First-principles data

Compound, Symmetry, System, Functional, Remark, Result
monoclinic HfO₂, P2₁/c, "missing O atom neighboring Ca substituting for Hf, charge -1, spin 1/2, on the O site with 3 Hf at a mean 2.08 Å, about C1 symmetry, nucleus: Ca with 6 O at 2.18 to 2.35 Å, part of the defect, 4.01 Å from the atom with the most spin", PBEsol on HSE06 geometries, -, quadrupole coupling eQVzz/h of ⁴³Ca -4.66 MHz; net spin on the atom (in its Voronoi cell) 0.124 electrons
wurtzite AlN, P63mc, "Ca on Al's site next to Hf on Al's site, charge +1, spin 1/2, about C1 symmetry, nucleus: Ca with 5 N at 2.16 to 2.76 Å, part of the defect, 2.19 Å from the atom with the most spin", DD-PBE0 on HSE06 geometries, "the sign means little, as η is near 1", quadrupole coupling eQVzz/h of ⁴³Ca 2.98 MHz
hexagonal GaN, -, "Sc substituting for Ga neighboring Ca substituting for Ga, charge +1, spin 1, about Cs symmetry, nucleus: Ca with 5 N at 2.20 to 2.92 Å, part of the defect, 2.25 Å from the atom with the most spin", PBEsol on HSE06 geometries, -, quadrupole coupling eQVzz/h of ⁴³Ca -1.93 MHz; net spin on the atom (in its Voronoi cell) 0.057 electrons
α-Al₂O₃, R-3c, "Ge substituting for Al neighboring Ca substituting for Al, charge +1, spin 1/2, about C1 symmetry, nucleus: Ca with 6 O at 2.06 to 2.37 Å, part of the defect, 4.08 Å from the atom with the most spin", r2SCAN on HSE06 geometries, -, quadrupole coupling eQVzz/h of ⁴³Ca -5.32 MHz; net spin on the atom (in its Voronoi cell) 0.015 electrons